Mg in place of Ga near the interface of amorphous SiO₂ atop amorphous InGaZnO₄ in model 2, 3.9 Å into the amorphous InGaZnO4 from interface 1; HSE06 (remark: one site in one model; a metastable level; involves a charge at which the stack's own anions bond to each other; this method missed its lab check); transition level above valence band of amorphous InGaZnO4 (+1/0) 1.71 eV
carbon on the oxygen site with added hydrogen near the interface of a-HfO₂ on a-InGaZnO₄, 6.7 Å into the amorphous InGaZnO4 from interface 1; TASK (remark: one site in one model; a metastable level in HSE06; the glass itself may hold the carrier; the passivant doesn't stay bonded at the defect; includes a wider rearrangement of the stack; an unsure charge correction; its depth differs with its charge; the same calculation in HSE06 missed its lab check); transition level above valence band of amorphous InGaZnO4 (+4/+3) 0.48 eV; transition level above valence band of amorphous InGaZnO4 (+3/+2) 1.84 eV
an O vacancy with added N near the interface of amorphous Al2O3 on amorphous InGaZnO4, 1.5 Å into the amorphous InGaZnO4 from interface 1; HSE06 (remark: one site in one model; the glass itself may hold the carrier; the defect moves or rebonds away from this site; this method missed its lab check); transition level above valence band of amorphous InGaZnO4 (+4/+1) 1.93 eV